According to harmonic transition-state theory on rev-vdW-DF2, the decomposition of surface-bound HCOO to surface-bound HCO and oxygen adatom on Ru(0001) (remark: this method missed its lab check on barriers) has a log₁₀ of the forward rate constant kf (s⁻¹) at 200 °C of 3.4, a log₁₀ of the forward rate constant kf (s⁻¹) at 300 °C of 5.0, a log₁₀ of the forward rate constant kf (s⁻¹) at 400 °C of 6.1 and a lg(k_rev/s⁻¹) at 300 °C, site-normalised, unit coverages of 3.3.